Computed values

Formula & System & Theory & Remark & Result \\
\hline
Mo(110) with a (2×1) array of threefold-coordinated O adatoms at a coverage of 0.5 ML & reaction RuCp2 → Ru(C5H5)* + C5H5* (RuCp2 = bis(cyclopentadienyl)ruthenium), 1.12 nm² periodic slab, gas held at 10 Pa & transition-state theory on r2SCAN+rVV10 & this method missed its lab check on sticking probabilities; a higher saddle may lie on the way; with estimated vibrations & log10 A (s⁻¹), reaction from the adsorbed state, 250 °C 12.4; log10 of the rate constant from the adsorbed state in s⁻¹ at 250 °C 1.9 \\
hydroxylated monoclinic HfO2(-111), with 2.3 terminal OH and 2.3 bridging OH per nm² & reaction [C6H6N]* + MoCl5 → Cl* + [C6H6N]MoCl4 at a full inhibitor layer of aniline (bound by aniline + OH* → C6H6N* + H2O; 4.6 per nm²), 1.31 nm² cell, gas at 10 Pa & transition-state theory on HSE06-D3(BJ)//r2SCAN+rVV10 & not checked against measurements; a higher saddle may lie on the way; an unconfirmed saddle; with estimated vibrations & Arrhenius activation energy for reaction from the adsorbed state (400 °C) 2.62 eV; log10 of the rate constant from the adsorbed state in s⁻¹ at 400 °C -7.6; log10 of the rate constant of the reverse reaction in s⁻¹ at 400 °C -13.9; log10 of the reaction probability at 400 °C -20.3 \\
clean amorphous Al$_{2}$O$_{3}$ & tricarbonyl(trimethylenemethane)ruthenium adsorbed on a full inhibitor layer of aniline (bound by aniline → C6H6N* + H*; 2.7 per nm²), less one molecule per cell,, 1.11 nm² surface unit cell & transition-state theory on ωB97M-V//r2SCAN+rVV10 & not checked against measurements; one patch of a glass that a learned potential made; with estimated vibrations & Arrhenius activation energy for molecular desorption (250 °C) 0.90 eV; log10 of the first-order rate constant for molecular desorption in s⁻¹ at 150 °C 6.8; log10 of the first-order rate constant for molecular desorption in s⁻¹ at 250 °C 8.9; log10 of the first-order rate constant for molecular desorption in s⁻¹ at 350 °C 10.2 \\
α-cristobalite SiO$_{2}$(101) slab terminated with chlorine at 4.9 atoms/nm² & (cyclopentadienyl)tris(dimethylamido)hafnium adsorbed, 1.63 nm² surface unit cell & r2SCAN+rVV10 & not checked against measurements & molecular adsorption energy (negative if bound) -0.62 eV \\
clean (100)-oriented TiN surface & WOCl4 adsorbed on a full inhibitor layer of butanethiol (bound by BuSH → C4H9S* + ½ H2; 5.6 per nm²), less one molecule per cell,, 1.78 nm² surface unit cell & transition-state theory on optB88-vdW//r2SCAN+rVV10 & not checked against measurements; it binds more strongly between the inhibitors; rates may be too high at low temperature; the adsorbed precursor is ionized, so this holds only at about one per cell; the reference layer relaxed to a lower form; with estimated vibrations & Arrhenius activation energy for molecular desorption (400 °C) 0.90 eV; log10 of the first-order rate constant for molecular desorption in s⁻¹ at 250 °C 8.0; log10 of the first-order rate constant for molecular desorption in s⁻¹ at 400 °C 10.0; log10 of the first-order rate constant for molecular desorption in s⁻¹ at 550 °C 11.2 \\
amorphous InGaZnO$_{4}$ with 6.9 OH per 100 Å² of surface & reaction O-H* + Hf(MeCp)2Me(OMe) → O-Hf(MeCp)2(OMe)* + CH4 (Hf(MeCp)2Me(OMe) = methoxo(methyl)bis(methylcyclopentadienyl)hafnium), 1.16 nm² surface unit cell & HSE06-D3(BJ)//r2SCAN+rVV10 & not checked against measurements; one patch of a glass that a learned potential made; the slab has a lower form & ΔE$_{rxn}$ (separated reactants → adsorbed products) -2.46 eV; net reaction energy with reactants and products at infinite separation -2.41 eV; product desorption energy 0.05 eV \\
W(110) (clean surface) & reaction C4H9S* + H2 → BuSH + H* at a full inhibitor layer of butanethiol (bound by BuSH → C4H9S* + ½ H2; 6.1 per nm²), 1.48 nm² periodic slab, gas held at 10 Pa & transition-state theory on rev-vdW-DF2//r2SCAN+rVV10 & r2SCAN+rVV10 missed its lab check on layers' densities and losses; a higher saddle may lie on the way; a lower path may exist; the loss may only thin the layer & log10 of the site-normalized net reaction rate in s⁻¹ at 150 °C, with competing channels neglected -17.7; log10 of the site-normalized net reaction rate in s⁻¹ at 250 °C, with competing channels neglected -12.2; log10 of the site-normalized net reaction rate in s⁻¹ at 350 °C, with competing channels neglected -9.0; log10 of the site-normalized net reaction rate in s⁻¹ at 450 °C, with competing channels neglected -6.7 \\
wz-CoO(0001) with 5.7 bridging OH nm⁻², as a model of the native oxide on cobalt & reaction RuCpEt(CO)2 → Ru(C5H5)(CO)2* + Et* (RuCpEt(CO)2 = dicarbonyl(cyclopentadienyl)(ethyl)ruthenium), 1.40 nm² surface unit cell & r2SCAN+rVV10 & not checked against measurements & ΔE$_{rxn}$ (separated reactants → adsorbed products) 0.36 eV \\
silicon (100) surface, 2×1 dimer reconstruction, with one hydrogen atom on each dimer atom & reaction NiCp2 → NiC10H10* (in which the surface's Si-Si bond parts; NiCp2 = bis(cyclopentadienyl)nickel), 1.18 nm² periodic slab, gas held at 10 Pa & transition-state theory on r2SCAN+rVV10 & this method missed its lab check on sticking probabilities; a spin crossing wasn't calculated; its electronic state is in doubt; with estimated vibrations & log10 A (s⁻¹), reaction from the adsorbed state, 250 °C 11.8; log10 of the rate constant from the adsorbed state in s⁻¹ at 250 °C -5.6 \\
amorphous Si3N4 with 4.3 NH2 and 4.3 NH per nm² & reaction N-H* + CCTBA → N-Co2(CO)6(C6H10·H)* (with further changes of bonds; CCTBA = dicobalt hexacarbonyl tert-butylacetylene), 1.16 nm² cell & optB88-vdW//r2SCAN+rVV10 & not checked against measurements; its edge-sharing tetrahedra may be unusually reactive; one patch of a glass that a learned potential made; other bonds change too; the slab has a lower form & ΔE$_{rxn}$ (separated reactants → adsorbed products) -0.37 eV \\
Cu(111) (clean surface) & reaction Ru(dmpd)2 → C14H21Ru* + H* (by C-H scission; Ru(dmpd)2 = bis(2,4-dimethylpentadienyl)ruthenium), 1.48 nm² surface unit cell & r2SCAN+rVV10 & this method missed its lab check on barriers & activation energy from the adsorbed state 1.17 eV; TS energy relative to separated reactants 0.01 eV \\
bare (010) surface plane of NiSi (Pnma indexing, shortest cell edge along b) & reaction Hf(NMe2)4 → Hf(NMe2)3* + NMe2* (Hf(NMe2)4 = tetrakis(dimethylamido)hafnium) at a full inhibitor layer of aniline (bound by aniline → C6H6N* + H*; 2.7 per nm²), less one molecule per cell,, 1.13 nm² surface unit cell & r2SCAN+rVV10 & not checked against measurements; an unconfirmed saddle; the slab has a lower form & TS energy relative to separated reactants -0.38 eV; activation energy from the adsorbed state 0.78 eV; ΔE‡ shift of the TS level by the inhibitor (inhibited − uninhibited, best site on each) 2.26 eV \\
amorphous WO3 with 4.1 OH per nm² (a model of tungsten's native oxide), carrying the product of O-H* + RuCpEt(CO)2 → O-Ru(C5H5)(CO)2* + C2H6 & reaction Ru(C5H5)(CO)2* + H2 → RuH(CO)2* + CpH, 1.46 nm² surface unit cell & HSE06-D3(BJ)//r2SCAN+rVV10 & not checked against measurements; a lower path may exist; one patch of a glass that a learned potential made; the precursor's own reaction is doubtful & activation energy from the adsorbed state 1.90 eV; TS energy relative to separated reactants 1.78 eV \\
Cu2O(100) with 5.6 bridging OH per nm² (a model of copper's native oxide), carrying the product of O-H* + Ru(EtCp)(dmpd) → O-Ru(EtCp)* + Hdmpd & reaction Ru(EtCp)* + H2 → RuH* + EtCpH, 1.43 nm² surface unit cell & HSE06-D3(BJ)//r2SCAN+rVV10 & not checked against measurements; the precursor's own reaction is doubtful & ΔE$_{rxn}$ (separated reactants → adsorbed products) 0.18 eV; net reaction energy with reactants and products at infinite separation 2.90 eV; product desorption energy 2.72 eV \\
Si0.5Ge0.5(100), with OH on each dimer's Si and H on its Ge, on alternate sides of the row & reaction Ru(tmm)(CO)3 → Ru(tmm)(CO)2* + CO (Ru(tmm)(CO)3 = tricarbonyl(trimethylenemethane)ruthenium) at a full inhibitor layer of (dimethylamino)trimethylsilane (bound by SiMe3(NMe2) + H* → SiC3H9* + C2H7N; 3.3 per nm²), less one molecule per cell,, 1.22 nm² cell, gas at 10 Pa & transition-state theory on optB88-vdW//r2SCAN+rVV10 & not checked against measurements; a spectator ligand has slipped on or left its metal; from a constrained structure, not a true saddle; one random arrangement of the alloy; the constraint may raise the top; the true top may be higher; with estimated vibrations & log10 of the site-normalized net reaction rate in s⁻¹ at 150 °C, with competing channels neglected -16.6; log10 of the site-normalized net reaction rate in s⁻¹ at 250 °C, with competing channels neglected -13.8; log10 of the site-normalized net reaction rate in s⁻¹ at 350 °C, with competing channels neglected -11.8 \\
bare Rh(111) & reaction [C4H9S]* + Hf(NMe2)4 → NMe2* + [C4H9S]Hf(NMe2)3 (Hf(NMe2)4 = tetrakis(dimethylamido)hafnium) at a full inhibitor layer of butanethiol (bound by BuSH → C4H9S* + ½ H2; 7.0 per nm²), 0.99 nm² cell, gas at 10 Pa & transition-state theory on optB88-vdW//r2SCAN+rVV10 & not checked against measurements; a surface atom is drawn up, over an unknown barrier; an inhibitor lifts off the surface, over an unknown barrier; from a constrained structure, not a true saddle; its electronic state is in doubt; r2SCAN+rVV10's magnetism here may be an artefact; with estimated vibrations & Arrhenius activation energy for reaction from the adsorbed state (250 °C) 3.31 eV; log10 of the rate constant from the adsorbed state in s⁻¹ at 250 °C -23.4; log10 of the reaction probability at 250 °C -36.5 \\
AlN(0001), with NH2 on three in four of the top Al atoms and NH3 on the rest, carrying the product of Mo(MeCp)(CO)2(NO) → Mo(MeCp)(CO)(NO)* + CO & reaction Mo(MeCp)(CO)(NO)* + H2 → Mo(MeCp)(CO)(NO)(H2) (which leaves the surface), 1.00 nm² periodic slab, gas held at 10 Pa & transition-state theory on optB88-vdW//r2SCAN+rVV10 & not checked against measurements; the polar slab has an unscreened field & Arrhenius activation energy for reaction from the adsorbed state (250 °C) 0.88 eV; log10 of the rate constant from the adsorbed state in s⁻¹ at 250 °C 2.7; log10 of the rate constant of the reverse reaction in s⁻¹ at 250 °C 5.8; −k$_{B}$ d ln k$_{des}$/d(1/T) of the gaseous product at 250 °C 0.62 eV; base-10 logarithm of the product desorption rate constant in s⁻¹ at 250 °C 11.2; log10 of the reaction probability at 250 °C -9.2 \\
a-MoO$_{3}$ with 4.1 OH/nm² (Mo native oxide model) & H2O adsorbed on a full inhibitor layer of butylphosphonic acid (bound by BuPO3H2 + OH* → PC4H10O3* + H2O; 3.4 per nm²), 1.46 nm² surface unit cell & HSE06-D3(BJ)//r2SCAN+rVV10 & r2SCAN+rVV10 missed its lab check on layers' densities and losses; one patch of a glass that a learned potential made & molecular adsorption energy (negative if bound) -0.42 eV \\
bare Ir(111) & reaction HfCl4 → HfCl3* + Cl* at a full inhibitor layer of aniline (bound by aniline → aniline*; 1.3 per nm²), less one molecule per cell,, 1.59 nm² cell & rev-vdW-DF2//r2SCAN+rVV10 & not checked against measurements & TS energy relative to separated reactants -1.49 eV; activation energy from the adsorbed state 0.49 eV; ΔE‡ shift of the TS level by the inhibitor (inhibited − uninhibited, best site on each) -0.19 eV; ΔE$_{rxn}$ (separated reactants → adsorbed products) -1.70 eV \\
Ru(0001) (clean surface) & reaction [C3H3N2]* + HfCl4 → Cl* + [C3H3N2]HfCl3* at a full inhibitor layer of imidazole (bound by imidazole → C3H3N2* + ½ H2; 4.4 per nm²), 1.57 nm² periodic slab, gas held at 10 Pa & transition-state theory on optB88-vdW//r2SCAN+rVV10 & not checked against measurements; from a constrained structure, not a true saddle; the product can fall back, so it assumes a further step that takes 1 s; the top may be a constrained point on the way into the layer; with estimated vibrations & log10 of the site-normalized net reaction rate in s⁻¹ at 150 °C, with competing channels neglected 1.0; log10 of the site-normalized net reaction rate in s⁻¹ at 250 °C, with competing channels neglected 2.1; log10 of the site-normalized net reaction rate in s⁻¹ at 350 °C, with competing channels neglected 1.1 \\
hydroxylated m-ZrO$_{2}$($\bar{1}$11) with 4.5 bridging OH/nm² & tricarbonyl(cycloheptatriene)molybdenum adsorbed, 1.33 nm² surface unit cell & transition-state theory on ωB97M-V//r2SCAN+rVV10 & not checked against measurements; a lower, reacted state exists; includes a rearrangement of the surface & Arrhenius activation energy for molecular desorption (250 °C) 1.06 eV; log10 of the first-order rate constant for molecular desorption in s⁻¹ at 150 °C 6.0; log10 of the first-order rate constant for molecular desorption in s⁻¹ at 250 °C 8.4; log10 of the first-order rate constant for molecular desorption in s⁻¹ at 350 °C 10.0; log10 of the first-order rate constant for molecular desorption in s⁻¹ at 450 °C 11.2 \\
disordered RuO$_{2}$ on Ru(0001) with an OH density of 3.8 nm⁻² (ruthenium native-oxide model) & reaction Ru(EtCp)2 → C14H17Ru* + H* (by C-H scission, and then H2O leaves to the gas; Ru(EtCp)2 = bis(ethylcyclopentadienyl)ruthenium) at a full inhibitor layer of pyridine (bound by pyridine → pyridine*; 1.9 per nm²), less one molecule per cell,, 1.57 nm² periodic slab, gas held at 10 Pa & transition-state theory on rev-vdW-DF2//r2SCAN+rVV10 & not checked against measurements; a higher saddle may lie on the way; an unconfirmed saddle; its electronic state is in doubt; one patch of a glass that a learned potential made; with estimated vibrations & Arrhenius activation energy for reaction from the adsorbed state (250 °C) 1.24 eV; log10 of the rate constant from the adsorbed state in s⁻¹ at 250 °C 1.6; log10 of the rate constant of the reverse reaction in s⁻¹ at 250 °C 8.7; log10 of the reaction probability at 250 °C -8.3 \\
Pt(111) (clean surface) & reaction C6H9* + H2 → hexyne + H* at a full inhibitor layer of 3-hexyne (bound by hexyne → C6H9* + ½ H2; 3.0 per nm²), 1.67 nm² periodic slab, gas held at 10 Pa & transition-state theory on rev-vdW-DF2//r2SCAN+rVV10 & r2SCAN+rVV10 missed its lab check on layers' densities and losses; the loss may only thin the layer & log10 of the site-normalized net reaction rate in s⁻¹ at 150 °C, with competing channels neglected -5.9; log10 of the site-normalized net reaction rate in s⁻¹ at 250 °C, with competing channels neglected -3.3; log10 of the site-normalized net reaction rate in s⁻¹ at 350 °C, with competing channels neglected -2.2; log10 of the site-normalized net reaction rate in s⁻¹ at 450 °C, with competing channels neglected -1.4 \\
amorphous Ta2O5 with 4.7 OH per nm² & reaction O-H* + MoCp2H2 → O-MoH(C5H5)2* + H2 (MoCp2H2 = bis(cyclopentadienyl)dihydridomolybdenum), 1.27 nm² cell & HSE06-D3(BJ)//r2SCAN+rVV10 & r2SCAN+rVV10 missed its lab check on barriers; a lower path may exist; a structure isn't fully relaxed; one patch of a glass that a learned potential made; the slab has a lower form & activation energy from the adsorbed state 1.63 eV; TS energy relative to separated reactants 0.03 eV \\